Computed values

| Crystal | Space group | System | Functional | Remark | Result |
|---|---|---|---|---|---|
| AlN | - | complex of a vacant nitrogen site and the hydrogen interstitial (Va(N)–H(i)), charge -1, C1 but nearly Cs symmetry, local vibrational mode: the 2nd highest of 3 | RPBE at r²SCAN's lattice | - | harmonic wavenumber 1289 cm-1 |
| coherent Si0.5Ge0.5/Si(001) heterostructure with Si0.5Ge0.5 strained to the substrate | - | Si atom (bonded to 2 Si at 2.33 to 2.35 Å and 2 Ge at 2.39 to 2.42 Å; 3.9 Å from the defect's centre; 4.8 Å into the Si0.5Ge0.5 from the interface) at a Si vacancy (charge 0; 7.7 Å into the Si0.5Ge0.5 from the interface) in a stack | r²SCAN ΔSCF on HSE06 geometries | atoms' shifts narrowly missed their lab check; one small model of the interface; the frozen core made Si's shifts 12% too large in test molecules | core-level Si 2p binding-energy shift (relative to the same atom without the defect) -0.17 eV |
| CH3OH/Ir(211) with 1.6 acac nm⁻² preadsorbed | - | 1.82 nm² cell, acac: acetylacetonate | rev-vdW-DF2 | the layer has a lower arrangement that the search missed; the search may have missed a lower arrangement of the layer | net Bader charge on the adsorbate 0.10 e; work function change on adsorption 0.01 eV; highest harmonic wavenumber of the adsorbate 3034 cm-1 |
| BeTe | F-43m | in shear on (111) along [1-10], other stresses relaxed | r2SCAN meta-GGA | - | shortest Be-Te distance (among the unstrained crystal's neighbours, at the highest stress) 2.39 Å; longest Be-Te distance (among the unstrained crystal's neighbours, at the highest stress) 2.67 Å |
| Mo2C | Pbcn | germanium on the molybdenum site (Ge(Mo)) | r2SCAN meta-GGA | - | Bader charge of Ge 0.45 e; magnetic moment of Ge 0 μB; relaxation volume 0.0 Å³; shortest Ge-C distance 2.19 Å; shortest Ge-Mo distance 2.67 Å |
| m-HfO2 | - | complex of calcium on the hafnium site and titanium on the hafnium site (Ca(Hf)–Ti(Hf)), charge -1, spin 1/2, about C1 symmetry, nucleus: Ca with 7 O at 2.19 to 2.53 Å, part of the defect, 4.51 Å from the atom with the most spin | HSE06 hybrid DFT | this charge is never the stable one | quadrupole coupling eQVzz/h of ⁴³Ca -4.99 MHz; field-gradient asymmetry η 0.68; net spin on the atom (in its Voronoi cell) 0.006 electrons; net s spin on the atom (in its PAW sphere) 0.001 electrons; net p spin on the atom (in its PAW sphere) 0.001 electrons; net d spin on the atom (in its PAW sphere) 0.002 electrons |
| clean Co(0001) single-crystal surface | - | ordered monolayer of the alkyne C12H5F17 (R-C≡CH → RCC* + ½ H2, R = 1H,1H,2H,2H-perfluorodecyl), 2.72 molecules per nm², 1 per cell | BEEF-vdW on rev-vdW-DF2 geometries | not checked against measurements | reaction energy per molecule (from the uncoated surface and the gas, negative if favourable) -2.29 eV; work function of the uncoated surface 5.14 eV |
| (111) surface of silicon with every outermost atom terminated by a single hydrogen atom | - | etch step (*Si)SiI3 + HI(g) → *SiH + SiI4(g) (HI breaking the last Si-Si back bond; once the site has reacted with 2 HI), 1.15 nm² cell | HSE06-D3(BJ)//r²SCAN+rVV10 with a ωB97M-V cluster correction | r2SCAN+rVV10 missed its lab check on barriers; a lower path may exist; other bonds change too | activation barrier (from the adsorbed state) 1.92 eV; transition-state energy (relative to the separated reactants) 1.63 eV; overall barrier (largest rise from any state to a later one, desorption included) 1.92 eV |
| precursor complex in the gas-phase ligand metathesis of MoO2Br2 with Ga(CH3)3 giving MoO2(CH3)Br and Ga(CH3)2Br | - | singlet | ωB97M-V//ωB97X-D3(BJ) | not checked against measurements | enthalpy at 298 K relative to the separated reactants -25.7 kJ/mol |
| a-Ga2O3 | - | O atom (bonded to 3 Ga; 2.71 Å from the defect) (the lower in coupling of 2 such) at interstitial H (charge -1; as H on metal; nearest metals Ga at 1.6 Å, Ga at 2.3 Å, Ga at 3.0 Å, Ga at 3.1 Å and Ga at 3.2 Å) | HSE06 on r²SCAN geometries | such values missed their lab check; a learned potential made the glass; usually not the lowest form at this charge | quadrupole coupling C_Q of ¹⁷O 4.92 MHz |
| uncovered (0001) face of ruthenium | - | band of the twist of CH2 bonded to C and three Ru (mixed with the rock of CH3 bonded to C; 2 modes per cell) at the reacting site after the step ZnEt* → Zn* + Et* (earlier: ZnEt2 dissociates at its bond to Et), 1.0 nm² cell | r²SCAN+rVV10 | such values missed their lab check in r2SCAN+rVV10; the product may have lower forms | harmonic wavenumber of the band's lowest mode 1350 cm-1; harmonic wavenumber of the band's highest mode 1363 cm-1 |
| amorphous multicomponent oxide with In, Ga and Zn cations in a mole ratio of 1:4:1 | - | O atom (neighbours In at 2.08 Å (which has 5 O), In at 2.12 Å (5 O), In at 2.12 Å (6 O); 2.32 Å from the defect) at an O vacancy (charge +2; the missing O was bonded to 3 In and 1 Ga; nearest metals In at 2.4 Å, In at 2.5 Å, In at 2.5 Å, Ga at 2.5 Å and Ga at 3.2 Å), 1 eV broadening, energy scale calibrated to ZnO's measured peak | LAK with a full core hole on r²SCAN geometries | such values missed their lab check; a learned potential made the glass; includes a lasting rearrangement of the glass | onset of the O K-edge absorption (where the cross-section reaches 0.25 Mb) 531.56 eV; centroid of the O K-edge absorption (over 528 to 548 eV) 537.99 eV; peak energy of the O K-edge absorption (1st of 2 peaks) 532.7 eV; peak energy of the O K-edge absorption (2nd of 2 peaks) 538.3 eV |